Computed values

Compound, Symmetry, Method, Energy of mixing from PbZrO3 and BaZrO3 in the Amm2 structure [meV/atom]
BaPb₂Zr₃O₉, C2, DFT (PBEsol), 2.149